Simulation summary

vdW-DF-C09 run on BaMn₂P₂ (I4/mmm, #139), (101) face, 10.8 Å thick film finished: work function = 3.70 eV
PBEsol run on cubic VO finished: density of states within about 0.4 eV of the Fermi level = 1.117 states/eV per atom
optB88-vdW run on Sn₂SiGe₃ (P3m1, #156), In(Sn) (site 2 of 2), on 1 of 8 sublattice sites (remark: doubtful: it includes the strain energy of another functional's geometry) finished: substitution energy = 0.27 eV
PBE run on ordered Cd₀.₅Zn₀.₅Se₀.₅Te₀.₅ (R3m, #160), (11-20) face, 10.5 Å thick film (remark: doubtful: it includes the strain energy of another functional's geometry) finished: surface energy = 0.08 J/m²
LDA run on ordered SnS₁.₅Se₀.₅ (Cm, #8), two-dimensional structure, 2 ML finished: electron affinity = 5.57 eV
PBEsol run on hcp Co (P6₃/mmc, #194), (0001) face, 15.8 Å thick film finished: surface energy = 2.53 J/m² [lab value: Co (β (HCP), P63/mmc): mean surface energy = 2.1 J/m²]
RPBE run on YScAl4N6 (Cm), Ge substituting for N (site 2 of 4), 1 in 18 (remark: doubtful: it includes the strain energy of another functional's geometry) finished: substitution energy = 6.00 eV
optB88-vdW run on NbTi₃O₈ (Cmmm, #65) finished: density of states within about 0.4 eV of the Fermi level = 0.363 states/eV per atom
LDA run on melonite (NiTe₂), (10-10) face, 10.0 Å thick film (remark: doubtful: it includes the strain energy of another functional's geometry) finished: surface energy = 0.80 J/m²
WC run on RhCoAl₂ (P4/mmm, #123), (110) face, 6.2 Å thick film finished: density of states within about 0.2 eV of the Fermi level = 0.588 states/eV per atom, spin polarisation near the Fermi level = -16.44 %, largest spin moment on one atom = 0.358 μB
RPBE run on tetragonal ZrO₂, N(O), on 1 of 16 sublattice sites (remark: doubtful: it includes the strain energy of another functional's geometry) finished: substitution energy = 5.14 eV
PBE0@PBE run on SbOBr, sheet finished: ionization potential = 7.68 eV